First-principles data

r2SCAN meta-GGA gives substitutional B on the Al site at the Al-core 90° Shockley partial in aluminium arsenide (AlAs) (space group F-43m, cubic) (Burgers vector 1/6⟨112⟩, line along ⟨110⟩, glide plane (111), core structure: glide set, with the double-period reconstruction, one defect per 16.1 Å of line) a nearest-neighbour distance of B in the bulk, charge state 0 of 2.17 Å, a Löwdin atomic charge on B in the bulk (q = 0) of -0.33 e and a ΔV_rel (bulk, q = 0) of -20.9 Å^3.